We ran harmonic transition-state theory on optB88-vdW//rev-vdW-DF2 on RuCl₂(CO)₃(a) → RuCl₂(CO)₂(a) + CO(a) on chlorine-precovered ruthenium (0001) at 3.9 Cl nm⁻² (surface cell area 1.02 nm²) (remark: the same calculation in rev-vdW-DF2 missed its lab check on clean surfaces' barriers; the layer rearranges into a higher form than its reference, and a lower one may exist; the saddle has no imaginary mode on a rigid slab; may be too fast, as any rise to the separated fragments isn't counted) and found that its log10 of the rate constant of the forward reaction in s⁻¹ at 200 °C is 9.7, its log10 of the rate constant of the forward reaction in s⁻¹ at 300 °C is 10.1 and its log10 of the rate constant of the forward reaction in s⁻¹ at 400 °C is 10.3.

When the reaction MoBr4* → MoBr3* + Br* on Mo(110) precovered with 10.7 Si per nm² (1.12 nm² cell) is calculated with harmonic transition-state theory on optB88-vdW//rev-vdW-DF2 (remark: the same calculation in rev-vdW-DF2 missed its lab check on clean surfaces' barriers; no saddle was found on the path; may be too fast, as any rise to the separated fragments isn't counted), the log10 of the rate constant of the forward reaction in s⁻¹ at 200 °C is 11.8, the log10 of the rate constant of the forward reaction in s⁻¹ at 300 °C is 12.0, the log10 of the rate constant of the forward reaction in s⁻¹ at 400 °C is 12.2 and the log10 of the reaction probability per gas-surface collision at 300 °C is 0.0.

We ran harmonic transition-state theory on rev-vdW-DF2 on HCOOH* → COOH* + H* on Rh(211) at a MeCp precoverage of 1.7 nm⁻² (surface cell area 1.78 nm²) (remark: this method missed its lab check on clean surfaces' barriers; the layer has a lower arrangement that the search missed; no saddle, as the path falls straight to the products) and found that its log10 of the rate constant of the forward reaction in s⁻¹ at 200 °C is 12.5, its log10 of the rate constant of the forward reaction in s⁻¹ at 300 °C is 12.4, its log10 of the rate constant of the forward reaction in s⁻¹ at 400 °C is 12.4 and its log10 of the reverse rate constant in s⁻¹ at 300 °C, per site at unit coverages is 5.5.

When the reaction Ir(C2H4)2(Cp)* → Ir(C2H4)2* + (Cp)* on Ir(211) precovered with 7.7 NH per nm² (surface cell area 1.82 nm²) is calculated with harmonic transition-state theory on RPBE//rev-vdW-DF2 (remark: an adsorbate's ring lies on the surface, and has nearly left its metal; may be too fast, as any rise to the separated fragments isn't counted; the reactant is unbound in this method, so this means little), the log10 of the rate constant of the forward reaction in s⁻¹ at 200 °C is 11.5, the log10 of the rate constant of the forward reaction in s⁻¹ at 300 °C is 11.8 and the log10 of the rate constant of the forward reaction in s⁻¹ at 400 °C is 12.0.

When the reaction CoCp(CO)2* → Co(CO)2* + (Cp)* on Si-terminated CoSi2(111) precovered with 3.4 (Cp) per nm² (surface cell area 1.49 nm²) is calculated with harmonic transition-state theory on r²SCAN+rVV10//rev-vdW-DF2 (remark: the same calculation in rev-vdW-DF2 missed its lab check on clean surfaces' barriers; the barrier may be far too high, as the path may not begin at the reactant's lowest pose; the layer rearranges into a higher form than its reference, and a lower one may exist; the search may have missed a lower arrangement of the layer; DFT didn't follow the whole path; may be too fast, as any rise to the separated fragments isn't counted), the log10 of the rate constant of the forward reaction in s⁻¹ at 200 °C is -9.9, the log10 of the rate constant of the forward reaction in s⁻¹ at 300 °C is -6.1, the log10 of the rate constant of the forward reaction in s⁻¹ at 400 °C is -3.4 and the decadic logarithm of the reactive sticking coefficient at 300 °C in the absence of blocking by the layer is -17.0.